Simulation summary

We ran r2SCAN on Ag2SiS3 (Cc) and found that its electron effective mass m_n* (density of states) is 0.24 m₀, its effective conduction band density of states (300 K) is 2.9e+18 cm^-3, its spacing of the two lowest CBs is 1.07 eV, its effective mass of a hole (m*_h) is 2.3 m₀, its density-of-states mass m_d* for holes is 5.5 m₀ and its valence band effective density of states N_v at 300 K is 3.2e+20 cm^-3.
We ran r2SCAN on yttrium copper oxide (Y3CuO6) (No. 2) and found that its electron effective mass m_n* (density of states) is 2.9 m₀, its effective conduction band density of states (300 K) is 1.2e+20 cm^-3, its spacing of the two lowest CBs is 4.33 eV, its effective mass of a hole (m*_h) is 1.7 m₀, its density-of-states mass m_d* for holes is 7.0 m₀ and its valence band effective density of states N_v at 300 K is 4.7e+20 cm^-3.
We ran r2SCAN on Cs2Rb3ReO6 (C2/m) and found that its electron effective mass m_n* (density of states) is 0.92 m₀, its effective conduction band density of states (300 K) is 2.2e+19 cm^-3, its spacing of the two lowest CBs is 0.38 eV, its effective mass of a hole (m*_h) is 8.3 m₀, its density-of-states mass m_d* for holes is 13 m₀ and its valence band effective density of states N_v at 300 K is 1.1e+21 cm^-3.
When AgMn(IO3)4 (No. 2) is calculated with r2SCAN+rVV10, the electron effective mass m_n* (density of states) is 13 m₀, the effective conduction band density of states (300 K) is 1.1e+21 cm^-3, the splitting between the lowest CB and the next like-spin CB is 0.00 eV, the effective mass of a hole (m*_h) is 49 m₀, the density-of-states mass m_d* for holes is 13 m₀ and the valence band effective density of states N_v at 300 K is 1.2e+21 cm^-3.
When cesium lithium cerium chloride (Cs3Li2CeCl9) (No. 164) is calculated with r2SCAN+rVV10, the electron effective mass m_n* (density of states) is 31 m₀, the effective conduction band density of states (300 K) is 4.4e+21 cm^-3, the spacing of the two lowest CBs is 0.18 eV, the effective mass of a hole (m*_h) is 2.9 m₀, the density-of-states mass m_d* for holes is 6.4 m₀ and the valence band effective density of states N_v at 300 K is 4.1e+20 cm^-3.
We ran r2SCAN+U on Cs2VOF4·H2O (No. 15) and found that its electron effective mass m_n* (density of states) is 6.4 m₀, its effective conduction band density of states (300 K) is 4e+20 cm^-3, its splitting between the lowest CB and the next like-spin CB is 0.01 eV, its ΔE from CBM to opposite-spin CBM is 0.76 eV, its density-of-states mass m_d* for holes is 23 m₀ and its valence band effective density of states N_v at 300 K is 2.7e+21 cm^-3.
We ran r2SCAN on K2CuF5 (P4/mmm) and found that its electron effective mass m_n* (density of states) is 11 m₀, its effective conduction band density of states (300 K) is 9.4e+20 cm^-3, its splitting between the lowest CB and the next like-spin CB is 0.69 eV, its effective mass of a hole (m*_h) is 48 m₀, its density-of-states mass m_d* for holes is 25 m₀ and its valence band effective density of states N_v at 300 K is 3.1e+21 cm^-3.
When Sc2OSe2 (No. 12) is calculated with r2SCAN, the electron effective mass m_n* (density of states) is 1.7 m₀, the effective conduction band density of states (300 K) is 5.4e+19 cm^-3, the spacing of the two lowest CBs is 0.78 eV, the effective mass of a hole (m*_h) is 0.74 m₀, the density-of-states mass m_d* for holes is 0.77 m₀ and the valence band effective density of states N_v at 300 K is 1.7e+19 cm^-3.